Calculated properties

pristine Σ9(114) Cu GB by r2SCAN → GB energy 0.732 J/m², excess volume 0.153 Å, area-specific resistance 0.1112 fΩ m²
configuration 2 of the molybdenum Σ3(111) CSL boundary by PET-MAD (a learned potential, grain ang: 20, relaxed ang: 14) → GB energy 2.13 J/m², excess volume 0.210 Å
Σ17(223) rhodium grain boundary by PET-MAD (a learned potential) → GB energy 1.00 J/m², excess volume 0.193 Å
(31-40) grain boundary of ruthenium by r2SCAN → GB energy 1.94 J/m², excess volume 0.315 Å, area-specific resistance 0.7137 fΩ m²
a Σ27(115) grain boundary in Ir by PET-MAD (a learned potential) → GB energy 1.48 J/m², excess volume 0.279 Å